Computed values

InMgCa in No. 139, Ag-on-Mg substitution, 1 out of 10 by HSE06 -> substitution energy 0.05 eV
Cu$_{2}$AgPS$_{4}$ in No. 121, Cd-on-Cu substitution, 1 out of 8 by HSE06 (remark: doubtful: it includes the strain energy of another functional's geometry) -> substitution energy 1.71 eV
Ca2Zn7Al in P-4m2, La substituting for Ca, 1 in 8 by rev-vdW-DF2 (remark: doubtful: it includes the strain energy of another functional's geometry) -> substitution energy -0.54 eV
AlInSc$_{2}$N$_{4}$ in No. 65, Mg-on-Al substitution, 1 out of 6 by HSE06 -> substitution energy 1.98 eV
SnV$_{2}$TaS$_{8}$ in No. 10, Al-on-vanadium substitution (site 2 of 2), 1 out of 4 by MACE-MPA-0 (machine-learned potential) (remark: doubtful: it includes the strain energy of another functional's geometry) -> substitution energy -0.08 eV
V$_{2}$Nb in No. 227, Mo-on-Nb substitution, 1 out of 8 by PBEsol -> substitution energy 0.01 eV
Hg$_{3}$Cd$_{3}$S$_{4}$Te$_{2}$ in No. 156, Bi-on-Te substitution (site 1 of 2), 1 out of 6 by r²SCAN -> substitution energy 1.26 eV
ZrHfAsP in No. 164, Y-on-Hf substitution, 1 out of 8 by MS-PBEl (remark: doubtful: it includes the strain energy of another functional's geometry) -> substitution energy -0.39 eV
Al$_{2}$Ga$_{3}$InN$_{6}$ in No. 157, P-on-N substitution (next to 1 Al and 3 Ga), 1 out of 18 by r²SCAN -> substitution energy 2.30 eV
Zn$_{6}$CdMgS$_{8}$ in No. 111, Bi-on-Zn substitution (site 1 of 3), 1 out of 12 by MACE-MPA-0+D3(BJ) (machine-learned potential) -> substitution energy 2.21 eV
Sn$_{3}$CuPd$_{12}$ in No. 123, Ga-on-Sn substitution (site 1 of 2), 1 out of 6 by r2SCAN+SOC (remark: doubtful: it includes the strain energy of another functional's geometry) -> substitution energy 0.18 eV
4H(b)-TaSe$_{2}$, Sc-on-Ta substitution (site 1 of 2), 1 out of 16 by LDA (remark: doubtful: it includes the strain energy of another functional's geometry) -> substitution energy -1.70 eV
Nb4Pt5Sn5 in P1, Ni substituting for Pt (7-fold site), 1 in 10 by SOGGA11 (remark: doubtful: it includes the strain energy of another functional's geometry) -> substitution energy 1.00 eV
HHgOF in No. 19, S-on-O substitution, 1 out of 8 by HSE06+D3(BJ) (remark: doubtful: it includes the strain energy of another functional's geometry) -> substitution energy 1.01 eV
RhIrLaAs$_{2}$ in No. 67, P-on-As substitution (4-fold site), 1 out of 12 by HSE06 (remark: doubtful: it includes the strain energy of another functional's geometry) -> substitution energy -0.67 eV
stannite HgCu$_{2}$SiTe$_{4}$, S-on-Te substitution, 1 out of 16 by PBEsol -> substitution energy -0.45 eV
In$_{3}$Co$_{2}$ in No. 164, Ni-on-Co substitution, 1 out of 12 by MACE-MPA-0 (machine-learned potential) -> substitution energy -0.57 eV
bixbyite In$_{2}$O$_{3}$ in No. 206, Be-on-In substitution (site 2 of 2), 1 out of 16 by HSE06 -> substitution energy 1.59 eV
Ca2PtPd3Ga4 in C222, Cd substituting for Ga (site 2 of 3), 1 in 12 by LDA (remark: doubtful: it includes the strain energy of another functional's geometry) -> substitution energy 0.63 eV
Al$_{2}$Pd in No. 225, Pb-on-Al substitution, 1 out of 32 by rev-vdW-DF2 (remark: doubtful: it includes the strain energy of another functional's geometry) -> substitution energy 1.54 eV
Cr3Ir in Pm-3n, Ta substituting for Cr, 1 in 24 by MACE-MPA-0 (machine-learned potential) -> substitution energy -0.18 eV
Zn$_{6}$MgS$_{7}$ in No. 160, Cl-on-S substitution (site 7 of 7), 1 out of 21 by r²SCAN -> substitution energy 1.95 eV
TaMgSrBaO$_{6}$ in No. 216, Zr-on-Sr substitution, 1 out of 4 by MACE-MPA-0 (machine-learned potential) -> substitution energy -4.29 eV
La6GeTe5 in C2/m, Se substituting for Te (site 3 of 3), 1 in 15 by r2SCAN+SOC (remark: doubtful: it includes the strain energy of another functional's geometry) -> substitution energy -0.62 eV